ScInN2 (space group R-3m) (+2% biaxial strain in the (0001) plane) was studied in r²SCAN, where its atomic volume equals 12.4 Å^3/atom.
FePtNi6 (space group Cmcm) (+1.5% biaxial strain in the (010) plane) was studied in GGA-PBEsol, where its maximum first-shell bond length around iron equals 2.548 Å and its out-of-plane strain ε$_{⊥}$ for the (010) orientation equals -1.051 %.
NiCo$_{2}$VSi$_{8}$ (space group P4/mmm) (at 4 GPa) was studied in DFT-LDA, where its atomic volume equals 12.9 Å^3/atom.
Within PET-OMat-S (machine-learned potential), AlScLa$_{2}$O$_{6}$ (space group P4/mmm) (remark: without LO-TO splitting) is found to have a highest optical phonon frequency at Γ of 726 cm⁻¹.
skutterudite iron triantimonide (on the lattice of RhSb3) was studied in r²SCAN, where its net magnetization equals 0.25 μB/atom.
Within GGA-PBEsol, CuAl$_{2}$ (space group P-3m1) is found to have a lowest optical-branch frequency at the BZ center (negative for an imaginary mode) of 161.5 cm⁻¹.
ordered Hf$_{0.25}$Zr$_{0.75}$Se$_{2}$ (space group Amm2) was studied in PBE0@PBE, where its calculated bandgap equals 1.71 eV.
Within GGA-PBE, Cu2Si (space group P63/mmc) (at 6 GPa) is found to have an electronic density of states near the Fermi level (within about 0.2 eV) of 0.272 states/eV per atom.